At the revTPSS level, TaSi3Ge4 (P-43m) shows a mean atomic volume of 22.7 Å^3/atom.

At the DFT (LDA) level, Cu3AsSe4 (I-42m) (+1% biaxial strain in the (001) plane) shows a N(E) within ~0.2 eV of E_F of 0.317 states/eV per atom, an E(ε) − E(0) of 0.944 meV per atom and an average in-plane stress (σ_xx + σ_yy)/2 (tensile > 0) of 0.759 GPa.

According to MACE-MPA-0 (machine-learned potential), monoclinic Pt3Pd4NiSi8 (Pm) has a bulk modulus of 159 GPa.

At the DFT-PBEsol level, cubic TiGe (Fm-3m) (lattice parameters set to ZrGe values) shows a N(E) within ~0.2 eV of E_F of 0.361 states/eV per atom and a mean Fermi velocity ⟨v_F⟩ of 3.300 10⁵ m/s.

At the DFT-PBE level, trigonal YbMg2SbBi (P3m1) (uniaxial strain ε = -1.5% along [0001]) shows a mean atomic volume of 29.1 Å^3/atom.

According to PET-OMat-S (machine-learned potential), a sheet of ordered SnSe0.5S1.5 (ε_biax = +0.75% in plane) (remark: without LO-TO splitting) has an ω_max(Γ) of 327 1/cm.

At the rigid-ion Morse (force field) level, rhombohedral ScAl3O6 (R3) shows a bulk modulus of 249 GPa.

At the DFT-PBE level, MgSnAs2 (P3m1) (remark: without LO-TO splitting) shows an ω_max(Γ) of 309 1/cm.

At the PBE+D3(BJ) level, hexagonal NbW3S8 (P-6m2) (-1.2% biaxial strain parallel to (0001)) shows a lattice parameter a of 3.150 Å, a lattice parameter c of 24.16 Å, a mass per unit volume of 7.206 g cm⁻³, an average distance from each atom to its closest neighbor of 2.413 Å, a shortest center-to-vertex distance in the Nb coordination polyhedron of 2.435 Å and a longest center-to-vertex distance in the Nb coordination polyhedron of 2.435 Å.

According to PET-OMat-S (machine-learned potential), Mg2Zn2S3Se (P3m1) has a bulk modulus of 58 GPa.

At the PET-OMat-S (machine-learned potential) level, B2 cobalt monoaluminide (Pm-3m) shows a Hill-averaged shear modulus G_H of 101.8 GPa, a Hill-averaged Young's modulus of 256.0 GPa, an elastic modulus C11 of 260.2 GPa, an elastic modulus C12 of 133.9 GPa and an elastic modulus C44 of 140.2 GPa. Experimentally, it has a Young's modulus of 294 GPa (B2).

At the SevenNet-l3i5 (machine-learned potential) level, orthorhombic ordered Sn0.5Si0.5O2 (Pmn21) (Pm ordered phase, 33% dissimilar pairs) shows a mean atomic volume of 10.2 Å^3/atom.